{"formula": "TiGeO4", "sg": "C2/m", "case": "C2/m order with 75% unlike pairs", "xc": "rigid-ion Morse (force field)", "energy relative to the C2/m order with 25% unlike pairs [meV/atom]": -5.769}